First-principles data

formula  symmetry  case  theory  result
C15O3Rb2  P-6, #174  -  r2SCAN+rVV10  formation energy -0.52 eV per atom
Li2CoO3  C2/m  -  r2SCAN+U  density 4.20 g/cm³; energy above competing phases -11 meV/atom
C2MoSc  P63/mmc, #194  -  DFT-r2SCAN  formation energy -0.31 eV per atom
LiMg2PtIn2  F222  -  DFT-PBE  volume 19.9 Å³ per atom
Hf2SnO2S4  P-3m1  -  r2SCAN+rVV10  formation energy -2.02 eV per atom
ZnCo3O4  Pm  -  r2SCAN+U  volume 11.9 Å³ per atom
Cr2PV  I-4, #82  -  DFT-PBE  volume 12.1 Å³ per atom
NbS5Ti4  P-6m2, #187  -  DFT-r2SCAN  volume 15.0 Å³ per atom
Al2Ba2LaNbO9  P-3m1, #164  compare: mixture  RPBE  volume in RPBE 12.68 Å³ per atom; formation energy in RPBE -2.798 eV per atom
CoFe2GeO6  R3, #146  -  r2SCAN+U  volume 9.9 Å³ per atom
Cu2HgS2  C2, #5  no spin  DFT-r2SCAN  volume 19.7 Å³ per atom
KLa2V3O9  C2/m  -  DFT-r2SCAN  formation energy -3.05 eV per atom